Computed values

Q: What does HSE06 on r2SCAN+rVV10 geometries give for La in place of Hf at the 180° domain wall on (010) in polar orthorhombic (Pca21) HfO2 (with the tetragonal pattern reversed and the polar layers in register, which is locally Pbca, charge -1, defect at (0, 0, 0) of the non-polar parent's cell, one defect per 53 Å² of wall, wall moving with oxygen staying in its cation tetrahedron) (remark: not checked against measurements)?
A: The ΔE‡ for motion of the undefected domain wall, same area of wall is 1.934 eV.

Q: What does r2SCAN+rVV10 give for polar orthorhombic Pca2₁ Hf$_{0.5}$Zr$_{0.5}$O$_{2}$ with a proton bound to O at the 180° domain wall on (100) (unreversed tetragonal mode, in-register polar layers, c-layered cations, q = +1, O site (CN = 3) at nonpolar parent position (0.25, 0.75, 0.25), A$_{DW}$ = 51 Å² per defect, DW motion via intra-tetrahedral O displacement) (remark: not checked against measurements; depends on the cell's width)?
A: The ΔE‡ for motion of the undefected domain wall, same area of wall is 0.281 eV.